First-principles data

| Crystal | Space group | Functional | Remark | Energy of mixing from FeSc2Si2 and FeSc2Ge2 in the Immm structure [meV/atom] |
|---|---|---|---|---|
| FeSc₂SiGe | Imm2 | HISS | doubtful: it includes the strain energy of another functional's geometry | 162.8 |